Relaxed structures from a DFT study of Ti substituting for Al at the coincidence interface of RuAl(110) with N-terminated TiN(111)

They can include metastable forms and reference structures, such as a clean host or a free molecule. Learned potentials proposed many of the starting structures, and made any amorphous part.

A slab (Al77N84Ru78Ti64), relaxed in r2SCAN with the first 68 atoms held:
303
Lattice="-2.9827 8.4365 0 -17.8964 -4.2182 0 0 0 32.23" pbc="T T F"
Ti -1.321 0.802 12.336
Ti -6.276 -0.769 12.412
Ti -9.238 -0.168 12.442
Ti -15.205 1.019 12.412
Ti -4.257 1.421 12.355
Ti -18.213 1.636 12.414
Ti -8.235 4.855 12.425
Ti -11.225 5.445 12.398
Ti -3.301 6.458 12.401
Ti -11.24 -2.417 12.469
Ti -17.233 -1.185 12.519
Ti -12.188 0.432 12.473
Ti -7.21 2.055 12.483
Ti -10.185 2.658 12.524
Ti -13.209 3.204 12.53
Ti -16.2 3.789 12.487
Ti -5.223 4.242 12.515
Ti -19.212 4.401 12.464
Ti -6.272 7.06 12.455
Ti -14.247 -1.791 12.582
Ti -2.273 3.633 12.556
N -3.921 3.05 13.396
N -17.866 3.3 13.392
N -6.909 3.782 13.394
N -1.998 5.39 13.387
N -2.969 8.17 13.4
N -2.942 0.342 13.499
N -0.981 2.365 13.473
N -14.887 2.618 13.476
N -9.933 4.431 13.505
N -4.916 5.973 13.455
N -12.853 -2.908 13.636
N -15.898 -2.361 13.563
N -10.828 -0.698 13.597
N -16.986 0.495 13.564
N -5.899 0.877 13.577
N -8.864 1.602 13.601
N -11.845 2.06 13.577
N -12.892 4.904 13.593
N -7.933 -1.406 13.687
N -13.88 -0.031 13.684
N -7.905 6.545 13.69
Ru -12.301 -0.96 15.003
Ru -15.267 -0.964 15.062
Ru -9.402 -0.799 15.101
Ru -6.415 -0.804 15.058
Al -1.974 1.276 15.077
Ru -9.4 3.31 15.141
Ru -12.399 3.364 15.148
Al -10.833 5.459 15.139
Al -16.813 -3.007 15.232
Ru -18.279 -0.886 15.155
Al -13.861 1.266 15.199
Al -10.934 1.277 15.225
Ru -6.46 3.392 15.242
Ru -6.472 7.604 15.171
Al -13.825 -3.034 15.338
Al -16.813 1.253 15.299
Al -7.927 1.266 15.298
Al -4.974 1.277 15.258
Ru -18.278 3.332 15.291
Ru -3.528 3.348 15.3
Ru -15.349 3.351 15.258
Al -13.794 5.417 15.286
Al -1.943 5.439 15.27
Al -7.901 5.463 15.307
Al -4.966 5.511 15.307
Ru -3.383 7.598 15.253
Ti -5.281 4.251 5.458
N -4.081 3.21 6.404
N -6.783 3.757 6.413
N -4.978 5.795 6.414
N -15.88 -2.305 6.535
N -7.935 -1.304 6.525
N -10.909 -0.692 6.55
N -2.952 0.307 6.478
N -16.866 0.508 6.53
N -8.912 1.532 6.531
N -0.989 2.517 6.494
N -17.859 3.326 6.526
N -9.899 4.306 6.529
N -7.919 6.507 6.55
N -2.979 8.13 6.492
N -12.893 -2.905 6.553
N -13.885 -0.095 6.554
N -5.947 0.925 6.559
N -11.899 2.11 6.553
N -14.877 2.716 6.553
N -12.898 4.919 6.551
N -1.976 5.323 6.552
Ti -14.54 -3.409 7.312
Ti -17.529 -2.81 7.27
Ti -9.6 -1.818 7.308
Ti -12.56 -1.207 7.322
Ti -15.533 -0.605 7.307
Ti -4.609 -0.204 7.281
Ti -18.494 -0.002 7.295
Ti -7.629 0.378 7.318
Ti -10.582 1 7.323
Ti -13.556 1.601 7.323
Ti -2.599 1.999 7.263
Ti -16.529 2.212 7.299
Ti -19.501 2.833 7.275
Ti -8.616 3.202 7.306
Ti -11.583 3.805 7.316
Ti -14.556 4.416 7.322
Ti -9.621 6.02 7.304
Ti -4.602 7.64 7.27
Ti -3.484 4.839 7.514
Ti -6.713 5.483 7.515
Ti -5.639 2.472 7.553
N -1.329 0.823 8.728
N -11.231 -2.388 8.839
N -14.214 -1.793 8.838
N -17.214 -1.183 8.8
N -6.279 -0.782 8.809
N -9.242 -0.167 8.818
N -12.221 0.422 8.842
N -15.203 1.015 8.836
N -4.29 1.434 8.753
N -18.189 1.624 8.812
N -7.259 2.048 8.795
N -10.217 2.638 8.814
N -13.205 3.233 8.841
N -2.315 3.631 8.752
N -16.197 3.84 8.828
N -19.203 4.435 8.79
N -8.24 4.83 8.781
N -11.224 5.442 8.812
N -3.313 6.457 8.76
N -6.273 7.054 8.755
N -5.282 4.24 8.854
Ti -2.998 0.276 9.891
Ti -16.832 0.486 9.947
Ti -0.995 2.513 9.909
Ti -17.834 3.296 9.942
Ti -9.894 4.331 9.948
Ti -2.935 8.106 9.88
Ti -12.88 -2.906 9.997
Ti -15.87 -2.312 9.982
Ti -7.942 -1.318 9.972
Ti -10.87 -0.716 9.99
Ti -13.84 -0.13 9.985
Ti -5.964 0.86 9.988
Ti -8.891 1.508 9.992
Ti -11.888 2.104 9.99
Ti -14.866 2.701 9.974
Ti -3.964 3.11 9.992
Ti -6.908 3.717 10.014
Ti -12.895 4.929 9.977
Ti -1.923 5.314 9.964
Ti -4.971 5.905 9.99
Ti -7.98 6.543 9.977
N -17.528 -2.855 11.121
N -2.614 1.968 11.122
N -19.53 2.795 11.125
N -3.612 4.775 11.149
N -4.629 7.594 11.111
N -9.575 -1.84 11.204
N -12.557 -1.255 11.245
N -15.542 -0.677 11.226
N -4.62 -0.259 11.178
N -18.523 -0.07 11.174
N -7.597 0.365 11.218
N -10.562 0.978 11.219
N -13.542 1.546 11.204
N -16.537 2.158 11.17
N -5.606 2.573 11.181
N -8.593 3.192 11.193
N -11.563 3.769 11.197
N -14.53 4.358 11.214
N -17.513 4.993 11.189
N -6.598 5.406 11.169
N -9.582 5.997 11.177
Ru -12.371 1.202 17.23
Ru -0.469 1.228 17.231
Ru -3.414 1.261 17.243
Ru -9.421 5.465 17.225
Ru -15.366 -2.99 17.289
Al -16.832 -0.887 17.316
Al -13.864 -0.892 17.313
Al -10.892 -0.878 17.33
Al -7.875 -0.871 17.346
Al -4.926 -0.863 17.342
Ru -18.326 1.231 17.276
Ru -15.32 1.201 17.254
Ru -9.41 1.201 17.275
Ru -6.42 1.232 17.285
Al -13.823 3.341 17.317
Al -10.876 3.335 17.278
Al -7.938 3.338 17.345
Al -1.891 3.351 17.336
Ru -3.435 5.448 17.279
Ru -15.323 5.47 17.303
Ru -12.343 5.482 17.256
Ru -6.437 5.458 17.312
Al -4.968 7.562 17.328
Al -19.854 3.338 17.374
Al -16.819 3.341 17.386
Al -4.945 3.351 17.421
Al -16.865 -2.988 19.392
Al -13.86 -2.988 19.419
Ru -18.335 -0.875 19.425
Ru -15.355 -0.879 19.41
Ru -12.373 -0.878 19.419
Ru -9.397 -0.881 19.429
Ru -6.412 -0.869 19.423
Al -19.819 1.239 19.395
Al -16.835 1.236 19.399
Al -13.853 1.231 19.402
Al -10.891 1.229 19.402
Al -7.924 1.229 19.4
Al -4.906 1.241 19.391
Al -1.928 1.234 19.374
Ru -15.336 3.342 19.423
Ru -12.359 3.337 19.392
Ru -9.406 3.337 19.411
Ru -3.41 3.343 19.445
Ru -18.337 3.35 19.439
Al -13.843 5.446 19.42
Al -4.924 5.447 19.405
Al -10.879 5.453 19.404
Al -7.936 5.453 19.391
Ru -6.415 7.566 19.423
Ru -3.439 7.562 19.424
Ru -6.435 3.335 19.452
Ru -15.359 -2.984 21.533
Al -16.849 -0.876 21.532
Al -13.865 -0.878 21.527
Al -10.879 -0.88 21.537
Al -7.903 -0.88 21.533
Al -4.923 -0.871 21.519
Ru -18.336 1.233 21.525
Ru -15.354 1.232 21.532
Ru -12.371 1.229 21.534
Ru -9.395 1.23 21.53
Ru -6.431 1.243 21.502
Ru -3.409 1.246 21.5
Ru -0.445 1.237 21.52
Al -19.835 3.345 21.528
Al -16.844 3.342 21.529
Al -13.852 3.338 21.52
Al -10.881 3.34 21.526
Al -4.919 3.344 21.543
Ru -12.37 5.448 21.538
Ru -6.433 5.443 21.499
Ru -3.408 5.443 21.501
Ru -15.352 5.45 21.541
Ru -9.395 5.451 21.528
Al -4.919 7.56 21.519
Al -7.904 3.342 21.566
Al -1.943 3.346 21.568
Al -4.924 1.201 23.486
Al -4.917 5.488 23.485
Al -16.862 -2.978 23.632
Al -13.872 -2.983 23.647
Ru -18.354 -0.869 23.636
Ru -15.363 -0.874 23.62
Ru -12.374 -0.88 23.627
Ru -9.379 -0.882 23.638
Ru -6.399 -0.877 23.631
Al -16.855 1.239 23.641
Al -13.863 1.232 23.642
Al -10.874 1.226 23.646
Al -7.9 1.227 23.624
Al -1.93 1.243 23.612
Ru -18.35 3.348 23.63
Ru -15.353 3.343 23.622
Ru -12.366 3.338 23.619
Ru -9.379 3.335 23.638
Al -10.869 5.445 23.64
Al -7.907 5.444 23.616
Al -1.934 5.459 23.618
Ru -6.41 7.564 23.616
Ru -3.436 7.565 23.627
Ru -6.366 3.346 23.736
Ru -3.475 3.343 23.74
Al -13.856 5.448 23.652
Ru -6.219 1.275 25.626
Ru -3.613 1.327 25.61
Ru -6.222 5.354 25.613
Ru -3.613 5.408 25.62
Ru -15.4 -3.004 25.729
Al -4.86 -1.009 25.685
Al -16.841 -0.85 25.703
Al -13.887 -0.891 25.705
Al -10.877 -0.886 25.717
Al -7.827 -0.831 25.717
Ru -18.358 1.245 25.731
Ru -12.376 1.216 25.734
Ru -9.372 1.222 25.738
Ru -15.354 1.253 25.729
Ru -0.453 1.267 25.731
Al -19.903 3.297 25.71
Al -10.89 3.318 25.706
Al -16.855 3.352 25.709
Al -13.844 3.36 25.703
Ru -9.382 5.415 25.736
Ru -15.359 5.451 25.734
Ru -12.332 5.471 25.736
Al -4.975 7.689 25.682
Al -7.907 3.311 25.764
Al -1.926 3.372 25.763

A slab (Al77N84Ru78Ti64), relaxed in r2SCAN with the first 68 atoms held:
303
Lattice="-2.9827 8.4365 0 -17.8964 -4.2182 0 0 0 32.23" pbc="T T F"
Ti -1.321 0.802 12.336
Ti -6.276 -0.769 12.412
Ti -9.238 -0.168 12.442
Ti -15.205 1.019 12.412
Ti -4.257 1.421 12.355
Ti -18.213 1.636 12.414
Ti -8.235 4.855 12.425
Ti -11.225 5.445 12.398
Ti -3.301 6.458 12.401
Ti -11.24 -2.417 12.469
Ti -17.233 -1.185 12.519
Ti -12.188 0.432 12.473
Ti -7.21 2.055 12.483
Ti -10.185 2.658 12.524
Ti -13.209 3.204 12.53
Ti -16.2 3.789 12.487
Ti -5.223 4.242 12.515
Ti -19.212 4.401 12.464
Ti -6.272 7.06 12.455
Ti -14.247 -1.791 12.582
Ti -2.273 3.633 12.556
N -3.921 3.05 13.396
N -17.866 3.3 13.392
N -6.909 3.782 13.394
N -1.998 5.39 13.387
N -2.969 8.17 13.4
N -2.942 0.342 13.499
N -0.981 2.365 13.473
N -14.887 2.618 13.476
N -9.933 4.431 13.505
N -4.916 5.973 13.455
N -12.853 -2.908 13.636
N -15.898 -2.361 13.563
N -10.828 -0.698 13.597
N -16.986 0.495 13.564
N -5.899 0.877 13.577
N -8.864 1.602 13.601
N -11.845 2.06 13.577
N -12.892 4.904 13.593
N -7.933 -1.406 13.687
N -13.88 -0.031 13.684
N -7.905 6.545 13.69
Ru -12.301 -0.96 15.003
Ru -15.267 -0.964 15.062
Ru -9.402 -0.799 15.101
Ru -6.415 -0.804 15.058
Al -1.974 1.276 15.077
Ru -9.4 3.31 15.141
Ru -12.399 3.364 15.148
Al -10.833 5.459 15.139
Al -16.813 -3.007 15.232
Ru -18.279 -0.886 15.155
Al -13.861 1.266 15.199
Al -10.934 1.277 15.225
Ru -6.46 3.392 15.242
Ru -6.472 7.604 15.171
Al -13.825 -3.034 15.338
Al -16.813 1.253 15.299
Al -7.927 1.266 15.298
Al -4.974 1.277 15.258
Ru -18.278 3.332 15.291
Ru -3.528 3.348 15.3
Ru -15.349 3.351 15.258
Al -13.794 5.417 15.286
Al -1.943 5.439 15.27
Al -7.901 5.463 15.307
Al -4.966 5.511 15.307
Ru -3.383 7.598 15.253
Ti -1.278 0.86 5.447
N -2.788 0.355 6.39
N -0.982 2.394 6.416
N -3.07 8.246 6.399
N -7.928 -1.296 6.529
N -16.885 0.498 6.521
N -5.92 0.903 6.506
N -8.92 1.51 6.543
N -3.928 3.107 6.54
N -17.88 3.326 6.512
N -6.934 3.719 6.51
N -9.916 4.326 6.531
N -1.939 5.336 6.494
N -4.935 5.946 6.542
N -7.914 6.557 6.496
N -12.891 -2.903 6.551
N -15.882 -2.303 6.574
N -10.907 -0.694 6.554
N -13.881 -0.091 6.55
N -11.898 2.115 6.558
N -14.884 2.716 6.551
N -12.898 4.927 6.552
Ti -14.509 -3.414 7.328
Ti -9.581 -1.809 7.308
Ti -12.546 -1.201 7.327
Ti -15.513 -0.575 7.318
Ti -4.63 -0.202 7.267
Ti -18.508 0.018 7.307
Ti -7.6 0.397 7.299
Ti -10.57 1.003 7.328
Ti -13.543 1.612 7.322
Ti -16.533 2.212 7.291
Ti -5.632 2.614 7.293
Ti -19.497 2.811 7.264
Ti -8.601 3.21 7.298
Ti -11.569 3.816 7.313
Ti -14.542 4.417 7.322
Ti -3.601 4.822 7.294
Ti -6.627 5.406 7.288
Ti -9.588 6.027 7.277
Ti -17.39 -2.776 7.518
Ti -2.72 2.08 7.497
Ti -4.632 7.499 7.515
N -3.284 6.46 8.749
N -11.235 -2.388 8.841
N -14.211 -1.79 8.843
N -17.219 -1.172 8.788
N -6.246 -0.766 8.772
N -9.244 -0.167 8.826
N -12.23 0.42 8.845
N -1.302 0.829 8.847
N -15.217 1.012 8.827
N -4.263 1.422 8.756
N -18.211 1.628 8.756
N -7.244 2.036 8.806
N -10.235 2.636 8.836
N -13.219 3.234 8.842
N -2.277 3.647 8.755
N -16.213 3.84 8.815
N -5.279 4.24 8.796
N -19.211 4.435 8.771
N -8.246 4.848 8.79
N -11.23 5.447 8.82
N -6.267 7.068 8.755
Ti -2.954 0.28 9.946
Ti -16.844 0.468 9.948
Ti -5.933 0.904 9.934
Ti -17.867 3.302 9.927
Ti -9.909 4.329 9.947
Ti -1.969 5.31 9.927
Ti -7.943 6.534 9.938
Ti -2.95 8.126 9.945
Ti -12.876 -2.906 10.003
Ti -15.842 -2.303 10.009
Ti -7.92 -1.307 9.962
Ti -10.863 -0.715 9.989
Ti -13.837 -0.127 9.986
Ti -8.908 1.509 9.998
Ti -11.894 2.107 9.994
Ti -0.985 2.492 9.98
Ti -14.881 2.704 9.97
Ti -3.97 3.114 9.973
Ti -6.926 3.714 9.952
Ti -12.895 4.933 9.971
Ti -4.982 5.897 9.978
N -17.516 -2.852 11.147
N -2.623 1.981 11.14
N -19.524 2.783 11.123
N -3.617 4.773 11.145
N -4.629 7.576 11.132
N -9.568 -1.838 11.201
N -12.558 -1.253 11.247
N -15.539 -0.668 11.239
N -4.621 -0.256 11.165
N -18.529 -0.055 11.171
N -7.582 0.371 11.204
N -10.564 0.979 11.221
N -13.55 1.547 11.204
N -16.54 2.162 11.164
N -5.611 2.581 11.166
N -8.589 3.195 11.184
N -11.564 3.769 11.198
N -14.531 4.357 11.212
N -17.506 4.989 11.195
N -6.599 5.397 11.157
N -9.568 6.003 11.161
Ru -12.371 1.202 17.231
Ru -0.468 1.227 17.231
Ru -3.414 1.26 17.242
Ru -9.421 5.465 17.225
Ru -15.366 -2.991 17.289
Al -16.832 -0.888 17.316
Al -13.865 -0.892 17.313
Al -10.891 -0.878 17.33
Al -7.876 -0.871 17.346
Al -4.926 -0.864 17.341
Ru -18.326 1.231 17.275
Ru -15.321 1.201 17.254
Ru -9.41 1.202 17.276
Ru -6.42 1.232 17.286
Al -13.823 3.341 17.317
Al -10.876 3.335 17.278
Al -7.939 3.338 17.345
Al -1.89 3.35 17.337
Ru -3.435 5.447 17.279
Ru -15.323 5.47 17.303
Ru -12.343 5.481 17.256
Ru -6.437 5.457 17.312
Al -4.968 7.561 17.328
Al -19.855 3.337 17.374
Al -16.818 3.341 17.387
Al -4.946 3.35 17.42
Al -16.865 -2.989 19.392
Al -13.86 -2.989 19.419
Ru -18.335 -0.876 19.425
Ru -15.355 -0.879 19.41
Ru -12.373 -0.879 19.42
Ru -9.397 -0.882 19.43
Ru -6.412 -0.87 19.424
Al -19.819 1.238 19.396
Al -16.834 1.235 19.4
Al -13.853 1.231 19.401
Al -10.892 1.228 19.403
Al -7.924 1.229 19.401
Al -4.906 1.241 19.391
Al -1.928 1.234 19.374
Ru -18.337 3.349 19.439
Ru -15.336 3.341 19.423
Ru -12.359 3.336 19.393
Ru -9.406 3.336 19.412
Ru -3.411 3.343 19.445
Al -13.843 5.445 19.419
Al -4.924 5.447 19.405
Al -10.879 5.452 19.404
Al -7.936 5.452 19.391
Ru -6.415 7.565 19.423
Ru -3.439 7.561 19.424
Ru -6.435 3.334 19.452
Ru -15.359 -2.986 21.532
Al -16.849 -0.877 21.532
Al -13.865 -0.88 21.528
Al -10.879 -0.881 21.537
Al -7.903 -0.881 21.534
Al -4.923 -0.872 21.519
Ru -18.336 1.232 21.526
Ru -15.354 1.231 21.532
Ru -12.371 1.227 21.535
Ru -9.395 1.229 21.531
Ru -6.431 1.241 21.502
Ru -3.409 1.244 21.5
Ru -0.446 1.236 21.52
Al -19.835 3.344 21.529
Al -16.844 3.341 21.529
Al -13.852 3.337 21.52
Al -10.881 3.339 21.526
Al -4.919 3.343 21.543
Ru -15.351 5.449 21.542
Ru -12.37 5.446 21.538
Ru -9.395 5.449 21.529
Ru -6.433 5.442 21.5
Ru -3.409 5.442 21.501
Al -4.919 7.559 21.519
Al -7.904 3.341 21.566
Al -1.943 3.344 21.568
Al -4.924 1.2 23.486
Al -4.917 5.486 23.485
Al -16.862 -2.98 23.632
Al -13.872 -2.985 23.647
Ru -18.354 -0.871 23.636
Ru -15.363 -0.876 23.62
Ru -12.374 -0.882 23.628
Ru -9.379 -0.884 23.639
Ru -6.399 -0.879 23.632
Al -16.855 1.237 23.641
Al -13.863 1.23 23.643
Al -10.875 1.224 23.647
Al -7.9 1.225 23.624
Al -1.93 1.242 23.613
Ru -18.35 3.346 23.631
Ru -15.354 3.341 23.622
Ru -12.366 3.336 23.62
Ru -9.379 3.333 23.638
Al -10.87 5.443 23.64
Al -7.907 5.442 23.616
Al -1.934 5.457 23.618
Ru -6.411 7.562 23.616
Ru -3.436 7.563 23.627
Ru -6.366 3.344 23.737
Ru -3.475 3.342 23.739
Al -13.856 5.446 23.653
Ru -6.219 1.272 25.627
Ru -3.613 1.324 25.611
Ru -6.222 5.351 25.613
Ru -3.613 5.406 25.621
Ru -15.401 -3.006 25.729
Al -4.86 -1.011 25.685
Al -16.842 -0.852 25.703
Al -13.887 -0.893 25.706
Al -10.877 -0.889 25.717
Al -7.827 -0.834 25.718
Ru -18.358 1.243 25.732
Ru -12.376 1.214 25.735
Ru -9.372 1.219 25.738
Ru -15.354 1.251 25.73
Ru -0.454 1.265 25.732
Al -19.903 3.295 25.711
Al -10.89 3.315 25.706
Al -16.855 3.35 25.71
Al -13.844 3.358 25.704
Ru -15.359 5.448 25.734
Ru -9.382 5.413 25.737
Ru -12.332 5.468 25.736
Al -4.975 7.686 25.682
Al -7.907 3.309 25.765
Al -1.927 3.37 25.763

A slab (Al77N84Ru78Ti64), relaxed in r2SCAN with the first 68 atoms held:
303
Lattice="-2.9827 8.4365 0 -17.8964 -4.2182 0 0 0 32.23" pbc="T T F"
Ti -1.321 0.802 12.336
Ti -6.276 -0.769 12.412
Ti -9.238 -0.168 12.442
Ti -15.205 1.019 12.412
Ti -4.257 1.421 12.355
Ti -18.213 1.636 12.414
Ti -8.235 4.855 12.425
Ti -11.225 5.445 12.398
Ti -3.301 6.458 12.401
Ti -11.24 -2.417 12.469
Ti -17.233 -1.185 12.519
Ti -12.188 0.432 12.473
Ti -7.21 2.055 12.483
Ti -10.185 2.658 12.524
Ti -13.209 3.204 12.53
Ti -16.2 3.789 12.487
Ti -5.223 4.242 12.515
Ti -19.212 4.401 12.464
Ti -6.272 7.06 12.455
Ti -14.247 -1.791 12.582
Ti -2.273 3.633 12.556
N -3.921 3.05 13.396
N -17.866 3.3 13.392
N -6.909 3.782 13.394
N -1.998 5.39 13.387
N -2.969 8.17 13.4
N -2.942 0.342 13.499
N -0.981 2.365 13.473
N -14.887 2.618 13.476
N -9.933 4.431 13.505
N -4.916 5.973 13.455
N -12.853 -2.908 13.636
N -15.898 -2.361 13.563
N -10.828 -0.698 13.597
N -16.986 0.495 13.564
N -5.899 0.877 13.577
N -8.864 1.602 13.601
N -11.845 2.06 13.577
N -12.892 4.904 13.593
N -7.933 -1.406 13.687
N -13.88 -0.031 13.684
N -7.905 6.545 13.69
Ru -12.301 -0.96 15.003
Ru -15.267 -0.964 15.062
Ru -9.402 -0.799 15.101
Ru -6.415 -0.804 15.058
Al -1.974 1.276 15.077
Ru -9.4 3.31 15.141
Ru -12.399 3.364 15.148
Al -10.833 5.459 15.139
Al -16.813 -3.007 15.232
Ru -18.279 -0.886 15.155
Al -13.861 1.266 15.199
Al -10.934 1.277 15.225
Ru -6.46 3.392 15.242
Ru -6.472 7.604 15.171
Al -13.825 -3.034 15.338
Al -16.813 1.253 15.299
Al -7.927 1.266 15.298
Al -4.974 1.277 15.258
Ru -18.278 3.332 15.291
Ru -3.528 3.348 15.3
Ru -15.349 3.351 15.258
Al -13.794 5.417 15.286
Al -1.943 5.439 15.27
Al -7.901 5.463 15.307
Al -4.966 5.511 15.307
Ru -3.383 7.598 15.253
N -15.861 -2.291 6.54
N -7.932 -1.292 6.541
N -2.956 0.321 6.5
N -16.856 0.518 6.537
N -5.947 0.921 6.52
N -8.925 1.518 6.549
N -0.954 2.533 6.512
N -3.948 3.134 6.51
N -17.85 3.334 6.534
N -6.937 3.728 6.522
N -9.92 4.326 6.541
N -1.95 5.341 6.513
N -4.942 5.941 6.506
N -7.933 6.54 6.517
N -2.943 8.157 6.505
N -12.888 -2.898 6.559
N -10.907 -0.689 6.559
N -13.879 -0.087 6.559
N -11.898 2.117 6.563
N -14.872 2.725 6.558
N -12.898 4.931 6.558
Ti -2.617 2.022 7.247
Ti -4.607 7.643 7.237
Ti -14.541 -3.407 7.305
Ti -17.523 -2.799 7.264
Ti -9.58 -1.805 7.302
Ti -12.554 -1.201 7.317
Ti -15.535 -0.594 7.299
Ti -4.616 -0.192 7.251
Ti -18.522 0.012 7.269
Ti -7.596 0.407 7.293
Ti -10.57 1.007 7.322
Ti -13.548 1.609 7.317
Ti -16.531 2.217 7.289
Ti -5.604 2.622 7.268
Ti -19.515 2.822 7.255
Ti -8.588 3.219 7.293
Ti -11.57 3.817 7.309
Ti -14.55 4.422 7.316
Ti -3.613 4.832 7.263
Ti -6.6 5.428 7.264
Ti -9.584 6.028 7.278
N -17.191 -1.181 8.83
N -6.275 -0.771 8.814
N -9.256 -0.168 8.844
N -1.297 0.831 8.791
N -4.285 1.433 8.797
N -18.181 1.627 8.824
N -7.264 2.037 8.829
N -2.278 3.647 8.799
N -16.194 3.843 8.845
N -5.275 4.248 8.796
N -19.182 4.445 8.815
N -8.261 4.843 8.814
N -11.241 5.444 8.837
N -3.276 6.45 8.796
N -6.273 7.054 8.795
N -11.236 -2.387 8.858
N -14.208 -1.79 8.858
N -12.23 0.42 8.86
N -15.201 1.017 8.852
N -10.243 2.634 8.852
N -13.215 3.235 8.858
Ti -2.968 0.285 9.873
Ti -16.838 0.489 9.937
Ti -5.959 0.9 9.931
Ti -0.97 2.509 9.912
Ti -3.957 3.105 9.932
Ti -17.835 3.295 9.937
Ti -6.926 3.719 9.95
Ti -9.91 4.327 9.944
Ti -1.953 5.312 9.922
Ti -4.971 5.923 9.925
Ti -7.962 6.53 9.937
Ti -2.923 8.119 9.873
Ti -12.879 -2.907 9.996
Ti -15.857 -2.313 9.977
Ti -7.938 -1.311 9.962
Ti -10.869 -0.714 9.985
Ti -13.838 -0.125 9.98
Ti -8.911 1.513 9.996
Ti -11.892 2.108 9.993
Ti -14.867 2.703 9.969
Ti -12.897 4.931 9.97
N -17.523 -2.856 11.131
N -2.616 1.968 11.119
N -19.529 2.787 11.119
N -3.614 4.775 11.133
N -6.596 5.405 11.148
N -4.628 7.589 11.108
N -9.574 -1.838 11.206
N -12.56 -1.253 11.249
N -15.541 -0.675 11.231
N -4.615 -0.252 11.157
N -18.524 -0.066 11.171
N -7.584 0.371 11.21
N -10.566 0.978 11.226
N -13.549 1.544 11.21
N -16.536 2.158 11.172
N -5.601 2.583 11.156
N -8.591 3.196 11.188
N -11.568 3.767 11.205
N -14.531 4.357 11.218
N -17.51 4.993 11.195
N -9.571 6.003 11.164
Ru -12.37 1.203 17.228
Ru -0.47 1.229 17.233
Ru -3.415 1.26 17.248
Ru -9.419 5.468 17.227
Ru -15.367 -2.991 17.287
Al -16.829 -0.886 17.31
Al -13.864 -0.891 17.309
Al -10.889 -0.875 17.329
Al -7.872 -0.867 17.346
Al -4.925 -0.861 17.34
Ru -18.328 1.231 17.276
Ru -15.319 1.202 17.251
Ru -9.406 1.206 17.278
Ru -6.417 1.234 17.291
Al -13.821 3.343 17.315
Al -10.877 3.337 17.273
Al -7.935 3.341 17.344
Al -1.894 3.351 17.336
Ru -3.437 5.449 17.284
Ru -15.323 5.471 17.3
Ru -12.341 5.485 17.254
Ru -6.436 5.462 17.317
Al -4.968 7.564 17.327
Al -19.857 3.338 17.375
Al -16.819 3.341 17.385
Al -4.946 3.354 17.419
Al -16.865 -2.987 19.392
Al -13.861 -2.987 19.411
Ru -18.328 -0.874 19.414
Ru -15.354 -0.877 19.406
Ru -12.374 -0.875 19.414
Ru -9.391 -0.874 19.426
Ru -6.406 -0.869 19.425
Al -16.832 1.238 19.394
Al -13.852 1.234 19.395
Al -10.892 1.232 19.398
Al -7.91 1.235 19.415
Al -4.906 1.244 19.408
Al -1.936 1.239 19.389
Ru -18.34 3.349 19.434
Ru -15.333 3.345 19.417
Ru -12.359 3.342 19.389
Ru -9.41 3.342 19.402
Ru -6.43 3.34 19.449
Ru -3.414 3.345 19.441
Al -13.84 5.453 19.412
Al -10.877 5.458 19.405
Al -7.926 5.454 19.406
Al -4.924 5.45 19.42
Al -1.934 5.458 19.409
Ru -6.414 7.569 19.427
Ru -3.444 7.568 19.426
Ru -15.359 -2.983 21.525
Al -16.845 -0.874 21.527
Al -13.865 -0.875 21.523
Al -10.883 -0.875 21.524
Al -7.899 -0.868 21.53
Al -4.916 -0.865 21.534
Ru -18.328 1.239 21.52
Ru -15.35 1.235 21.523
Ru -12.372 1.235 21.526
Ru -9.401 1.235 21.526
Ru -6.412 1.244 21.536
Ru -3.418 1.247 21.535
Ru -0.445 1.237 21.524
Al -19.836 3.342 21.524
Al -16.837 3.346 21.517
Al -13.85 3.344 21.515
Al -10.884 3.348 21.522
Al -7.928 3.346 21.524
Al -4.919 3.348 21.532
Al -1.916 3.351 21.524
Ru -15.35 5.455 21.527
Ru -12.368 5.455 21.531
Ru -9.393 5.46 21.533
Ru -6.421 5.451 21.536
Ru -3.427 5.451 21.533
Al -4.924 7.563 21.533
Al -16.85 -2.977 23.632
Al -13.862 -2.978 23.627
Ru -18.341 -0.869 23.63
Ru -15.354 -0.872 23.619
Ru -12.372 -0.872 23.62
Ru -9.394 -0.874 23.623
Ru -6.409 -0.863 23.63
Al -19.816 1.24 23.616
Al -16.845 1.237 23.631
Al -13.862 1.237 23.632
Al -10.882 1.238 23.637
Al -7.915 1.238 23.622
Al -4.917 1.234 23.631
Al -1.922 1.238 23.634
Ru -18.334 3.35 23.615
Ru -15.353 3.346 23.614
Ru -12.372 3.346 23.619
Ru -9.391 3.346 23.633
Ru -6.409 3.347 23.649
Ru -3.428 3.35 23.648
Al -13.863 5.453 23.633
Al -10.88 5.455 23.641
Al -7.913 5.46 23.637
Al -4.92 5.464 23.63
Ru -6.409 7.569 23.632
Ru -3.425 7.561 23.625
Ru -15.349 -2.971 25.725
Al -16.845 -0.865 25.713
Al -13.862 -0.865 25.704
Al -10.883 -0.868 25.709
Al -7.916 -0.892 25.709
Al -4.931 -0.861 25.72
Ru -18.35 1.243 25.725
Ru -15.355 1.243 25.726
Ru -12.374 1.239 25.73
Ru -9.379 1.237 25.733
Ru -6.436 1.239 25.727
Ru -3.415 1.233 25.73
Ru -0.444 1.237 25.735
Al -16.847 3.347 25.702
Al -13.867 3.347 25.702
Al -10.885 3.346 25.716
Ti -4.918 3.348 25.687
Al -1.92 3.339 25.743
Al -19.812 3.372 25.702
Al -7.913 3.358 25.746
Ru -15.359 5.457 25.723
Ru -12.381 5.451 25.733
Ru -9.39 5.459 25.74
Ru -6.418 5.462 25.731
Ru -3.394 5.46 25.722
Al -4.901 7.555 25.718
